DFT results

We ran revTPSS on orthorhombic PdTa3 in Cmmm and found that its average volume per atom is 16.8 Å³/atom.

We ran PET-OMAD-S (machine-learned potential) on α-PbO2-type GeO2 (+3.6% shear, axes [001] and [010]) and found that its lowest optical-branch frequency at the BZ center (negative for an imaginary mode) is 179.9 cm-1.

We ran rVV10 on hexagonal VSTe in P-6m2 and found that its magnetic moment per atom is 0.30 μB/atom.

We ran r²SCAN on Mg3CuNi2In3 in P-62m and found that its E_f is -0.10 eV/atom.